First-principles data

Within r2SCAN+rVV10, a-Sc$_{0.37}$Hf$_{0.35}$Zr$_{0.28}$O$_{1.51}$N$_{0.21}$ (remark: a learned potential made the glass) is found to have a mean Z*_Hf of 4.93 e, a mean Z*_N of -3.19 e, a mean Z*_O of -2.60 e, a mean Z*_Sc of 3.85 e and a mean Z*_Zr of 5.04 e.